GaN, fluorine substitutional on nitrogen next to a phosphorus substitutional on nitrogen (FN–PN), charge +1, spin 1/2, about C1 symmetry, nucleus: Ga with 4 N at 1.94 to 1.95 Å, 3.14 Å from the atom with the most spin by hybrid DFT (HSE06) (remark: this charge is never the stable one; the isotropic part lacks core polarization) → isotropic ⁶⁹Ga hyperfine coupling a 49.3 MHz, axial ⁶⁹Ga hyperfine coupling b (A∥ = a + 2b) 3.18 MHz
beta-Ga2O3, rhodium substitutional on gallium (RhGa), charge +2, spin 1, on the Ga site with 6 O at a mean 2.00 Å, about Cs symmetry, nucleus: Ga with 6 O at 1.91 to 2.10 Å, 3.12 Å from the atom with the most spin, mean of 2 alike by DD-PBE0 on HSE06 geometries (remark: the isotropic part lacks core polarization) → isotropic ⁶⁹Ga hyperfine coupling a -11.3 MHz, axial ⁶⁹Ga hyperfine coupling b (A∥ = a + 2b) 0.34 MHz
GaAs, silver substitutional on gallium (AgGa), charge -1, spin 1/2, about C1 symmetry, nucleus: Ga with 4 As at 2.42 to 2.46 Å, 2.42 Å from the atom with the most spin by DD-PBE0 on HSE06 geometries (remark: sensitive to the k-mesh; the isotropic part lacks core polarization) → isotropic ⁶⁹Ga hyperfine coupling a -28.2 MHz, axial ⁶⁹Ga hyperfine coupling b (A∥ = a + 2b) -0.71 MHz